the reaction CH3C(CH)NH2* → CH3C(C)NH2* + H* on Rh(111) was studied in rev-vdW-DF2, where its C–H distance in the transition state, breaking bond equals 1.56 Å, its magnitude of the imaginary vibrational wavenumber at the saddle point, slab kept rigid equals 797 cm-1, its net Bader charge of the adsorbate at the transition state equals -0.17 e and its ZPE correction to Ea,fwd equals -0.13 eV. Within rev-vdW-DF2, the H-transfer step from adsorbed CH3C(CH)CH3 to the Ir(111) surface, CH3C(CH)CH3* → CH3C(C)CH3* + H* is found to have a C–H distance in the transition state, breaking bond of 1.40 Å, a magnitude of the imaginary vibrational wavenumber at the saddle point, slab kept rigid of 496 cm-1, a net Bader charge of the adsorbate at the transition state of -0.21 e and a ZPE correction to Ea,fwd of -0.10 eV. the CH2 + O → CH + OH reaction with all species adsorbed on Ru(10-11) was studied in rev-vdW-DF2, where its C–H distance in the transition state, breaking bond equals 1.35 Å, its length of the forming H-O bond in the transition state equals 1.39 Å, its magnitude of the imaginary vibrational wavenumber at the saddle point, slab kept rigid equals 1346 cm-1, its net Bader charge of the adsorbate at the transition state equals -1.13 e and its ZPE correction to Ea,fwd equals -0.12 eV. the reaction Mo((CH3)3CN)2(N(CH3)2)2* → Mo((CH3)3CN)2(CH3NCH2)(N(CH3)2)* + H* on Mo(110) precovered with 4.6 NH per nm² (supercell area of 1.75 nm²) was studied in rev-vdW-DF2, where its C–H distance in the transition state, breaking bond equals 1.60 Å, its magnitude of the imaginary vibrational wavenumber at the saddle point, slab kept rigid equals 918 cm-1, its net Bader charge of the adsorbate at the transition state equals -1.92 e and its ZPE correction to Ea,fwd equals -0.17 eV. Within rev-vdW-DF2, the CH3CH(CH3)N + O → CH3C(CH3)N + OH reaction with all species adsorbed on Ni(111) is found to have a C–H distance in the transition state, breaking bond of 1.42 Å, a length of the forming H-O bond in the transition state of 1.23 Å, a magnitude of the imaginary vibrational wavenumber at the saddle point, slab kept rigid of 1586 cm-1, a net Bader charge of the adsorbate at the transition state of -1.16 e and a ZPE correction to Ea,fwd of -0.18 eV. the H-transfer step from adsorbed CH2CH to the Cu(111) surface, CH2CH* → CH2C* + H* was studied in rev-vdW-DF2, where its C–H distance in the transition state, breaking bond equals 1.75 Å, its magnitude of the imaginary vibrational wavenumber at the saddle point, slab kept rigid equals 817 cm-1, its net Bader charge of the adsorbate at the transition state equals -0.52 e and its ZPE correction to Ea,fwd equals -0.15 eV. Within rev-vdW-DF2, the CCCH2CH(O)O + O → CCCHCH(O)O + OH reaction with all species adsorbed on W(110) is found to have a C–H distance in the transition state, breaking bond of 1.48 Å, a length of the forming H-O bond in the transition state of 1.21 Å, a magnitude of the imaginary vibrational wavenumber at the saddle point, slab kept rigid of 1306 cm-1, a net Bader charge of the adsorbate at the transition state of -3.49 e and a ZPE correction to Ea,fwd of -0.17 eV. the reaction CH3CHCHC* → CH2CHCHC* + H* on Si-terminated TiSi(210) (axes b < c < a) was studied in rev-vdW-DF2, where its C–H distance in the transition state, breaking bond equals 1.76 Å, its magnitude of the imaginary vibrational wavenumber at the saddle point, slab kept rigid equals 572 cm-1, its net Bader charge of the adsorbate at the transition state equals -1.88 e and its ZPE correction to Ea,fwd equals -0.15 eV. dissociation of adsorbed CH3N(CH3)CH2C(CH3)O into adsorbed CH3N(CH3)CHC(CH3)O and an adsorbed H atom on Ni-terminated δ-Ni2Si(100) (axes b < a < c) was studied in rev-vdW-DF2, where its C–H distance in the transition state, breaking bond equals 1.60 Å, its magnitude of the imaginary vibrational wavenumber at the saddle point, slab kept rigid equals 765 cm-1, its net Bader charge of the adsorbate at the transition state equals -0.30 e and its ZPE correction to Ea,fwd equals -0.23 eV.